DFT results

## ScSbO4 [P21/c]
r2SCAN meta-GGA results
energy of formation: -2.56 eV/atom

## HfTi₃N₂ [Imma, #74]
vdW-DF3-opt2 results
energy of formation: -1.44 eV/atom

## Au₂SiTe₃ [Cmc2₁, #36]
r2SCAN+D3(BJ) results
energy of formation: 0.02 eV/atom

## Ca2Zn2SiGe [C2/m]
HSE06 hybrid DFT results
energy of formation: -0.51 eV/atom

## NaCdSb [P6₃/mmc, #194]
r2SCAN meta-GGA results
energy of formation: -0.38 eV/atom

## Ag₃AlB₈ [P6/mmm, #191]
DFT-LDA results
energy of formation: 0.36 eV/atom

## CdPdNiIn [F4̄3m, #216]
BLYP results
energy of formation: -0.15 eV/atom

## MgCdZn2S4 [Amm2]
r2SCAN meta-GGA results
energy of formation: -1.10 eV/atom

## RuPt₂RhAl₂ [P4̄m2, #115]
GGA-PBEsol results
energy of formation: -0.10 eV/atom

## TaNb₃Sn₂ [Amm2, #38]
r2SCAN meta-GGA results
energy of formation: -0.16 eV/atom

## La3NOSeS [Cm]
SevenNet-0 (machine-learned potential) results
energy of formation: -2.37 eV/atom

## InGa₂P₃ [C222, #21]
r2SCAN meta-GGA results
energy of formation: -0.45 eV/atom